DFT results

Calculations on In substituting for Tl in YPdTl (space group P31m) (1 in 9) with r²SCAN+D3(BJ)-ATM yield a ΔE_sub of -0.53 eV.
Calculations on Hg substituting for Au in Mg3Au2Zn (space group P4/mmm) (1 in 16) with GGA-PBEsol yield a ΔE_sub of 0.66 eV.
With HSE, we obtain for the Ba_La defect in CoIr3La2Si4 (space group P-4m2, tetragonal) (1 in 6) a ΔE_sub of 2.21 eV.
Calculations on the Lu_Pt defect in Pt (space group I4/mmm, tetragonal) (1 in 36) with PET-OMAD-S (machine-learned potential) yield a ΔE_sub of -3.09 eV.
Calculations on the Cd_Ag defect in AgAu2 (space group I4/mmm, tetragonal) (1 in 9) with GGA-PBEsol yield a ΔE_sub of -0.31 eV.
With r²SCAN, we obtain for the Co_Ni defect in BLaNi3Pd (space group P6/mmm, hexagonal) (1 in 18) a ΔE_sub of 0.47 eV.
Calculations on the Pb_Ga defect in GaIrO6Sr (space group P312, trigonal) (1 in 6) with PET-OMAD-S (machine-learned potential) yield a ΔE_sub of 2.10 eV.
With N12, we obtain for the Se_Te defect in BiGeTe3 (space group P-31m, trigonal) (1 in 18) (remark: doubtful: it includes the strain energy of another functional's geometry) a ΔE_sub of -0.25 eV.
With HSE06+D3(BJ), we obtain for the Al_In defect (site 1 of 4) in In2SSe (space group P63mc, hexagonal) (1 in 24) a ΔE_sub of -0.46 eV.
With GGA-PBEsol, we obtain for the Hg_Al defect (6-fold site) in Al7Nb6 (space group R-3m, rhombohedral) (1 in 28) a ΔE_sub of 0.31 eV.
With BLYP, we obtain for the Zn_Hg defect (site 1 of 2) in HgMgSe2 (space group P1, triclinic) (1 in 8) (remark: doubtful: it includes the strain energy of another functional's geometry) a ΔE_sub of -0.86 eV.
With BEEF-vdW, we obtain for In substituting for Zn in CaZn2GaAl (space group I-4m2) (1 in 10) (remark: doubtful: it includes the strain energy of another functional's geometry) a ΔE_sub of 0.41 eV.
Calculations on the Zn_Ga defect in GaRu2Y5 (space group Fmmm, orthorhombic) (1 in 4) with r²SCAN yield a ΔE_sub of 0.70 eV.
With HSE, we obtain for Si substituting for As (site 1 of 2) in In4P3As (space group P3m1) (1 in 6) (remark: doubtful: it includes the strain energy of another functional's geometry) a ΔE_sub of 1.94 eV.
Calculations on the P_Se defect (next to 2 Ta and 1 W) in S3SeTaW (space group P1, triclinic) (1 in 4) with SOGGA (remark: doubtful: it includes the strain energy of another functional's geometry) yield a ΔE_sub of 1.59 eV.
Calculations on the Ta_Nb defect in B4NbTi2 (space group Immm, orthorhombic) (1 in 5) with optB88-vdW (remark: doubtful: it includes the strain energy of another functional's geometry) yield a ΔE_sub of 0.05 eV.